According to HSE06 on r2SCAN+rVV10 geometries, tetragonal (P42/nmc) HfO2 with Al on 12.5% of the cation sites, Ce on 6.25% of the cation sites and compensating vacancies on 3.12% of the O sites (stress-free, one quasi-random Hf26Al4Ce2O62 cell) (remark: not checked against measurements; the tetragonal cell is distorted, and is tetragonal only on average) has a highest filled level relative to the polar Pca21 phase's (aligned at the anions) of -0.05 eV and a lowest empty level relative to the polar Pca21 phase's (aligned at the anions) of 0.36 eV.
At the HSE06 on r2SCAN+rVV10 geometries level, monoclinic (P21/c) ZrO2 with Al on 3.12% of the cation sites and Ta on 3.12% of the cation sites (stress-free, one quasi-random Zr30AlTaO64 cell) (remark: not checked against measurements) shows a highest filled level relative to the polar Pca21 phase's (aligned at the anions) of -0.02 eV and a lowest empty level relative to the polar Pca21 phase's (aligned at the anions) of -0.12 eV.